Calculated properties

Crystal; Symmetry; Method; ΔHf [eV per atom]
CdHgC4N4Se3S; P1; PBEsol; 0.3